S vacancy with 2 F atoms added near the interface between amorphous HfO$_{2}$ and monolayer MoS$_{2}$, 1.5 Å into the monolayer MoS2 from interface 1 by TASK (remark: one site in one model; a metastable level in HSE06; the defect moves or rebonds away from this site; includes a wider rearrangement of the stack; involves a charge at which the stack's own anions bond to each other; the same calculation in HSE06 missed its lab check) => +2/+1 transition energy above the valence-band top of single-layer MoS$_{2}$ 1.08 eV